| Formula | System | Method | Remark | Core-level N 1s binding-energy shift (relative to N bonded to 2 C and Si in gaseous SiH3(NiPr2)) [eV] |
|---|---|---|---|---|
| amorphous SiO2 with 4.1 OH groups/nm² | N atom (in a molecule with no bond to the surface; bonded to 2 C and Si; accepting an H bond from O) of intact adsorbed SiH3(NiPr2), surface coverage 0.69 nm⁻² | HSE06 ΔSCF on r²SCAN+rVV10 geometries | not checked against measurements; one small patch, and a learned potential made the glass; the surface is metastable, as it has a lower form; at best metastable, as a reacted form is lower | 0.74 |